Calculated properties

* vacuum-separated Hf0.5Zr0.5O2 (110) slab containing 4 cation layers and constructed from the monoclinic structure (space group P21/c), bare, with alternating planes of hafnium and zirconium: r²SCAN+rVV10 (remark: not checked against measurements) mean cation Bader charge in cation layer 1 (counted from the surface, mean of both faces) 2.58 e, mean cation Bader charge in cation layer 2 (counted from the surface, mean of both faces) 2.63 e
* a free-standing (110) film of 6 cation layers cut from tetragonal (P42/nmc) HfO2, indexed on a 3.6 × 3.6 × 5.2 Å cell, with 1 × (3 O replaced by 2 N) on each face per 26 Å² cell: r²SCAN+rVV10 (remark: not checked against measurements; it may have no barrier to the lower form; only metastable) mean cation Bader charge in cation layer 1 (counted from the surface, mean of both faces) 2.46 e, mean cation Bader charge in cation layer 2 (counted from the surface, mean of both faces) 2.58 e, mean cation Bader charge in cation layer 3 (counted from the surface, mean of both faces) 2.66 e